DFT results

cubic Ni₃P₃Sr in Pm3̄n by r²SCAN -> PDOS(EF) of strontium 4d orbitals per eV per atom of Sr 0.23, PDOS(EF) of nickel 3d orbitals per eV per atom of Ni 0.66, PDOS(EF) of phosphorus 3p orbitals per eV per atom of P 0.48
hexagonal Al₂Ni₃Sc in P6/mmm by r²SCAN -> bulk modulus B 145 GPa
monoclinic Se₂Te₂Y₃ in C2/m by r2SCAN+rVV10 -> absorption cross section per unit volume of a small sphere in water from 400 to 700 nm 6.2 μm²/μm³, absorption cross section per unit volume of a small sphere in water from 700 to 1350 nm 14 μm²/μm³
tetragonal LiScTl₂ in P4/mmm by r²SCAN -> shortest Li–Tl bond length 3.06 Å, shortest Sc–Tl bond length 3.06 Å